compound & case & theory & angle between the new bond and the bond to the leaving group [degrees] \\
\hline
intermediate state in Y-O bond cleavage by HCl(aq) in Y$_2$O$_3$ modeled as the cluster YF$_2$(H$_2$O)-OY(OH)$_2$(H$_2$O) & 3 further explicit waters, etchant at 1 mol/L, its parts already together, a path on which the metal first binds the new group; at this point: with the bond whole and a new group other than water on the metal & B3LYP-D4/C-PCM & 92 \\
second intermediate along the pathway by which HF breaks the Al–Sb bond of Al(OH)$_2$(H$_2$O)-SbH$_2$ (a cluster representing AlSb) in water & 3 further explicit waters, etchant at 1 mol/L, a path on which the metal first binds the new group; at this point: with the bond broken and a new group other than water on the metal & B3LYP-D4/C-PCM & 121 \\